DFT (PBEsol) gives rs-Zn0.67Mg0.33O with 8.33 cation% Ca (no applied stress, one SQS realization with cell contents Zn28Mg16Ca4O48) (remark: not checked against measurements) a lattice constant a of 4.294 Å. DFT-LDA predicts that magnesium- and tungsten-doped TiO2 anatase (1 Mg and 1 W in place of titanium in 16 formula units) (lowest-energy config. found, stress = 0, s.g. Pmm2, ideal-anatase axes a ≤ b) (remark: not checked against measurements) has an a of 3.753 Å, a unit-cell edge length b of 3.755 Å, a unit cell parameter c of 9.496 Å and a unit-cell volume per formula unit (V/Z) of 33.45 Å3. DFT (PBEsol) predicts that Hf/C co-doped Al0.75Sc0.25N (2.08% Hf on metal sites, 2.08% C on anion sites) constrained to the flat-layered hexagonal geometry (no applied stress, one SQS realization with cell contents Al35Sc12HfCN47) (remark: not checked against measurements) has a lattice constant a of 3.411 Å and a c lattice parameter of 4.263 Å. HSE06 hybrid DFT predicts that polar orthorhombic (Pca21) HfO2 with La on 12.5% of the cation sites and F on 6.25% of the anion sites (stress-free, one quasi-random Hf28La4O60F4 cell) (remark: not checked against measurements) has a lattice constant a of 5.322 Å, a cell parameter b of 5.114 Å and a c lattice parameter of 5.169 Å. r2SCAN meta-GGA gives niobium nitride (Fm-3m, no. 225) (hydrostatic pressure fixed at 4 GPa) (remark: in r2SCAN the structure is unstable, or nearly so, even before it's strained) an a of 4.393 Å. As measured, NbN (NaCl type, Fm-3m) at ambient pressure has a = 4.37 Å. r2SCAN meta-GGA predicts that layered hexagonal (held flat) ZnO with Cd on 8.33% of the cation sites (clamped to the wurtzite phase's (0001) plane at -1% biaxial strain, one quasi-random Zn44Cd4O48 cell) (remark: not checked against measurements) has a lattice constant a of 3.234 Å and a c lattice parameter of 5.003 Å. DFT-LDA gives layered hexagonal GaN co-doped with 12.5 cat% Sr and 12.5 cat% Ge, held flat (no applied stress, one SQS realization with cell contents Ga36Sr6Ge6N48) (remark: not checked against measurements) a lattice constant a of 3.408 Å and a c lattice parameter of 4.670 Å. DFT (PBEsol) predicts that layered hexagonal AlN co-doped with 8.33 cat% Zn and 8.33 cat% Zr, held flat (epitaxially strained to the (0001) plane of the wurtzite phase at +2% biaxial strain, single Al40Zn4Zr4N48 SQS) (remark: not checked against measurements) has a lattice constant a of 3.235 Å and a c lattice parameter of 4.427 Å. RPBE predicts that TaSi2 (P6222) (C40 structure) has an a of 4.826 Å and a unit-cell parameter c of 6.623 Å. When it is measured, a = 4.773, c = 6.552 Å (CrSi2 type). r2SCAN+rVV10 predicts that layered hexagonal (held flat) Al0.75Sc0.25N with O on 6.25% of the anion sites and compensating vacancies on 2.08% of the cation sites (clamped to the wurtzite phase's (0001) plane at -2% biaxial strain, one quasi-random Al35Sc12N45O3 cell) (remark: not checked against measurements) has a lattice constant a of 3.157 Å and a c lattice parameter of 4.580 Å. DFT-LDA predicts that Ca/Zr co-doped SrTiO3 perovskite (6 Ca replacing Sr and 6 Zr replacing Ti per 8 f.u.) (one quasirandom arrangement, vanishing stress tensor, sp. gr. P1, pseudocubic directions labeled so that a ≤ b ≤ c) (remark: not checked against measurements) has an a of 3.926 Å, a unit-cell edge length b of 3.933 Å, a unit cell parameter c of 3.957 Å and a unit-cell volume per formula unit (V/Z) of 61.08 Å3. r2SCAN meta-GGA gives layered hexagonal AlN, held flat, with Zr substituted on 6.25% of cation sites and 2.08% of cation sites left vacant for charge compensation (epitaxially strained to the (0001) plane of the wurtzite phase at 0% biaxial strain, single Al44Zr3N48 SQS) (remark: not checked against measurements) a lattice constant a of 3.153 Å and a c lattice parameter of 4.456 Å. r2SCAN+rVV10 predicts that Ca/Ta co-substituted Pca2₁ HfO2 (Ca on 3.12% of cation sites, Ta on 6.25% of cation sites) (no applied stress, one SQS realization with cell contents Hf29Ta2CaO64) (remark: not checked against measurements) has a lattice constant a of 5.233 Å, a cell parameter b of 5.016 Å and a c lattice parameter of 5.046 Å. DFT (PBEsol) gives a perovskite CaTiO3 supercell of 8 formula units with 1 Ca replaced by Bi and another 1 by Li (lowest in energy of the configurations tested, no applied stress, space group Pm, referred to pseudocubic axes a ≤ b ≤ c) (remark: not checked against measurements) an a of 3.795 Å, a unit-cell edge length b of 3.800 Å, a unit cell parameter c of 3.839 Å and a unit-cell volume per formula unit (V/Z) of 55.34 Å3. DFT-LDA gives layered hexagonal (held flat) AlN with Zn on 16.7% of the cation sites and Hf on 16.7% of the cation sites (clamped to the wurtzite phase's (0001) plane at +1% biaxial strain, one quasi-random Al32Zn8Hf8N48 cell) (remark: not checked against measurements) a lattice constant a of 3.225 Å and a c lattice parameter of 4.497 Å. r2SCAN+rVV10 gives zinc-blende-type ZnO alloyed with Li and Sc at cation fractions of 4.17% and 4.17%, respectively (no applied stress, one SQS realization with cell contents Zn44Li2Sc2O48) (remark: not checked against measurements) a lattice constant a of 4.544 Å.